Calculated properties

## triclinic MgNSc₃ [P1], neutral missing Sc atom (V_Sc) (site 2 of 6), periodic cell with 30 atoms
r²SCAN results
mean radial displacement of the defect's first coordination shell (positive outward): 0.160 Å
greatest distance moved by any host atom: 0.185 Å

## tetragonal CoMg₄ [I4/m], neutral missing Co atom (V_Co), periodic cell with 60 atoms
r²SCAN results
mean radial displacement of the defect's first coordination shell (positive outward): 0.006 Å
greatest distance moved by any host atom: 0.049 Å

## monoclinic Ge₅Si₈Sn [Cm], neutral missing Si atom (V_Si) (site 4 of 8), periodic cell with 42 atoms
r²SCAN results
mean radial displacement of the defect's first coordination shell (positive outward): -0.217 Å
greatest distance moved by any host atom: 0.401 Å

## VNbW2O10 [P4mm], neutral O vacancy (next to 1 Nb), 28-atom cell
r²SCAN results
mean radial displacement of the defect's first coordination shell (positive outward): 0.215 Å
greatest distance moved by any host atom: 0.215 Å

## orthorhombic Ga₂O₄V [Imma], neutral missing Ga atom (Va_Ga) (4-fold site), periodic cell with 28 atoms
r²SCAN results
mean radial displacement of the defect's first coordination shell (positive outward): 0.190 Å
greatest distance moved by any host atom: 0.229 Å

## Ca3Al3Si2TaO14 [P321], neutral O vacancy (next to 1 Al and 1 Si), 46-atom cell
r²SCAN results
mean radial displacement of the defect's first coordination shell (positive outward): -0.218 Å
greatest distance moved by any host atom: 0.296 Å

## monoclinic K₂S₄SbY [P2/m], neutral Y antisite on the Sb site (Y_Sb), periodic cell with 32 atoms
r²SCAN results
mean radial displacement of the defect's first coordination shell (positive outward): -0.015 Å
greatest distance moved by any host atom: 0.023 Å

## tetragonal MoPd₆Zn [P4/mmm], neutral missing Zn atom (V_Zn), periodic cell with 32 atoms
r²SCAN results
mean radial displacement of the defect's first coordination shell (positive outward): 0.000 Å
greatest distance moved by any host atom: 0.053 Å

## rhombohedral S₂SmTl [R3̄m], neutral Tl antisite on the Sm site (Tl_Sm), periodic cell with 28 atoms
PBEsol results
mean radial displacement of the defect's first coordination shell (positive outward): -0.010 Å
greatest distance moved by any host atom: 0.061 Å

## Mg2La2Sb2N [I4/mmm], neutral N vacancy, 35-atom cell
r²SCAN results
mean radial displacement of the defect's first coordination shell (positive outward): 0.108 Å
greatest distance moved by any host atom: 0.135 Å

## trigonal AlN₂W [P3m1], neutral missing Al atom (V_Al) (site 1 of 2), periodic cell with 32 atoms
r²SCAN results
mean radial displacement of the defect's first coordination shell (positive outward): 0.136 Å
greatest distance moved by any host atom: 0.175 Å

## tetragonal Ir₂LaZr₂ [I4/mmm], neutral La antisite on the Zr site (La_Zr), periodic cell with 25 atoms
r²SCAN results
mean radial displacement of the defect's first coordination shell (positive outward): 0.137 Å
greatest distance moved by any host atom: 0.148 Å

## tetragonal Au₂InZr₃ [P4/mmm], neutral missing In atom (V_In), periodic cell with 24 atoms
r²SCAN results
mean radial displacement of the defect's first coordination shell (positive outward): -0.014 Å
greatest distance moved by any host atom: 0.116 Å

## tetragonal Al₂Ti [I4/mmm], neutral missing Ti atom (V_Ti), periodic cell with 27 atoms
r²SCAN results
mean radial displacement of the defect's first coordination shell (positive outward): -0.012 Å
greatest distance moved by any host atom: 0.018 Å

## tetragonal Au₄ScZn₃ [P4/mmm], neutral missing Zn atom (V_Zn) (site 3 of 3), periodic cell with 32 atoms
r²SCAN results
mean radial displacement of the defect's first coordination shell (positive outward): -0.086 Å
greatest distance moved by any host atom: 0.086 Å

## tetragonal Mo₂Ta₃ [P4/mmm], neutral missing Mo atom (V_Mo) (site 1 of 2), periodic cell with 40 atoms
r²SCAN results
mean radial displacement of the defect's first coordination shell (positive outward): -0.018 Å
greatest distance moved by any host atom: 0.029 Å